First-principles data

[TASK] substitutional aluminum (Al_Zr) near the interface in an amorphous ZrO₂-on-Al₂O₃ stack, both layers amorphous, a-ZrO₂ side, 0.7 Å from interface 1, site with 7 O nearest neighbors (remark: one site in one model; a metastable level in HSE06; includes a wider rearrangement of the stack; involves a charge at which the stack's own anions bond to each other; not converged with the cell's size; the same calculation in HSE06 missed its lab check): E(+1/0) − E_V, with E_V of amorphous ZrO₂ = 0.41 eV
[HSE06] O vacancy with added H near the amorphous ZrO₂/amorphous SiO₂ interface, at a depth of 1.2 Å in amorphous ZrO₂ from interface 1 (remark: one site in one model; a metastable level; the passivant doesn't stay bonded at the defect; includes a wider rearrangement of the stack; an unsure charge correction; its depth differs with its charge; this method missed its lab check): E(+3/+2) − E_V, with E_V of amorphous ZrO₂ = 4.98 eV